According to PBEsol, O at the Σ3 (111)[1-10] symmetric tilt grain boundary (coherent twin) in fcc Cu (1.51 solute atoms per nm²) (remark: the same calculation in r2SCAN missed its lab check) has an impurity segregation energy at its preferred segregation site, relative to its preferred site in bulk copper (negative if bound) of -0.09 eV.